Calculated properties

Calculations on an As dangling bond (backed by one As, one Ga and one In) with O in place of the As near the interface of Al2O3 on As-terminated In0.5Ga0.5As(001) (0.9 Å below the upper Al₂O₃/As-terminated In₀.₅Ga₀.₅As(001) interface (interface 1), in the In₀.₅Ga₀.₅As) with DFT-HSE06 (remark: one site in one model; a metastable level; this method missed its lab check) yield a Fermi level position above the In₀.₅Ga₀.₅As VBM where the stable charge state changes between 0 and -1 of 0.47 eV.